First-principles data

Nb2SrS4 (Pbcm) was studied in r2SCAN shifted to the HSE06 gap, where its zero-frequency electronic refractive index equals 3.20, its optical permittivity ε_opt equals 10.3, its n(589 nm) equals 4.65, its static electronic birefringence equals 0.698, its refractive-index anisotropy at 589 nm equals 2.058 and its direct-transition absorption onset at α = 1 × 10⁴ cm⁻¹ equals 1.77 eV.

Within r2SCAN shifted to the HSE06 gap, OsMnLiO6 (C2) is found to have a zero-frequency electronic refractive index of 2.65, an optical permittivity ε_opt of 7.00, a n(589 nm) of 2.90, a static electronic birefringence of 0.549, a refractive-index anisotropy at 589 nm of 0.613 and a direct-transition absorption onset at α = 1 × 10⁴ cm⁻¹ of 1.56 eV.

Li4CoAlO6 (C2) was studied in r2SCAN+U shifted to the HSE06 gap, where its zero-frequency electronic refractive index equals 2.49, its optical permittivity ε_opt equals 6.18, its n(589 nm) equals 3.07, its static electronic birefringence equals 0.210, its refractive-index anisotropy at 589 nm equals 0.455 and its direct-transition absorption onset at α = 1 × 10⁴ cm⁻¹ equals 2.17 eV.

Within r2SCAN shifted to the HSE06 gap, ScCu2LaO2Se2 (P4mm) is found to have a zero-frequency electronic refractive index of 2.75, an optical permittivity ε_opt of 7.58, a n(589 nm) of 3.17, a static electronic birefringence of 0.085, a refractive-index anisotropy at 589 nm of 0.308 and a direct-transition absorption onset at α = 1 × 10⁴ cm⁻¹ of 2.10 eV.